Simulation summary

Si(111), with one Cl on each top Si atom, after replacing 7.8 Cl per nm² by F, removal of one surface atom as SiF4(g), 1.15 nm² cell by rev-vdW-DF2//r2SCAN+rVV10 (remark: not checked against measurements; an upper bound) => removal energy of the most easily removed site found, with surface species providing any ligands 4.44 eV